According to RPBE, diamond-cubic Ge (0 0 1) in Fd-3m, #227 (H-terminated 17.3 Å slab) has an electron affinity (EA) of 3.98 eV.
At the GGA-PBEsol level, a sheet of Sb2Se3 shows an electron affinity (EA) of 4.76 eV.
According to HSE06@PBE, the (1 0 0) surface of argutite (GeO2) (thickness t = 8.8 Å) has an electron affinity (EA) of 5.73 eV.
According to GGA-PBE, a (0001) slab of SiO2 (≈9-Å-thick layer) has an electron affinity (EA) of 4.77 eV.
According to GGA-PBE, the (010) surface of monoclinic Li2ZrO3 in C2/c (4.5 Å film) has an electron affinity (EA) of 2.96 eV.
At the PBE+D3 level, SiSn (0 1 0) in Imm2, #44 (H-terminated 4.2 Å slab) shows an electron affinity (EA) of 3.58 eV.
According to GGA-PBEsol, a (001) slab of TiHfO4 (≈7-Å-thick layer with the outermost O substituted by Te, indices in the ordered crystal's lattice basis) has an electron affinity (EA) of 4.66 eV.
As measured, ZrO2 (phase not stated) has an electron affinity of 2.5 eV. According to GGA-PBEsol, t-ZrO2 (1 0 0) (thickness t = 9.0 Å) has an electron affinity (EA) of 2.13 eV.